Calculated properties

compound & case & method & Si-N Wiberg bond order (bond to the leaving group) & central Si atomic charge (IAO) [e] & IAO partial charge of the leaving nitrogen atom [e] \\
\hline
the third intermediate in the aqueous cleavage of the Si-N bond of SiF3-NHSiH3 (a cluster model of silicon nitride) by H3PO4 & 3 further explicit waters, etchant at 1 mol/L, associative path; at this point: adduct & ωB97M-V/SMD//B3LYP-D4 & 0.46 & 1.94 & -0.94 \\
second transition state in the aqueous cleavage of the Si-N bond of Si(OH)2-NH in the ring Si(OH)2NH(SiH2NH) (a cluster model of silicon nitride) by HF2⁻ & 3 further explicit waters, etchant at 1 mol/L, associative path; at this point: Si-N breaks & ωB97M-V/SMD//B3LYP-D4 & 0.23 & 1.88 & -1.00 \\
the fourth intermediate in the aqueous cleavage of the Si-N bond of Si(NH2)2F-NHSiH3 (a cluster model of silicon nitride) by HF2⁻ & 3 further explicit waters, etchant at 1 mol/L, associative path; at this point: adduct & ωB97M-V/SMD//B3LYP-D4 & 0.36 & 1.85 & -0.93 \\
first intermediate in the aqueous cleavage of the Si-N bond of Si(OSiH3)3-NHSiH3 (a cluster model of silicon oxynitride) by water (helped by H3PO4) & 3 further explicit waters, etchant at 1 mol/L, associative path; at this point: adduct & ωB97M-V/SMD//B3LYP-D4 & 0.44 & 1.86 & -0.94 \\